O8ScTa2Y (space group P2, monoclinic)
functional: GGA-PBE
remark: doubtful: it includes the strain energy of another functional's geometry
energy of mixing from ScTaO4 and YTaO4 in the P2/c structure: 18.09 meV/atom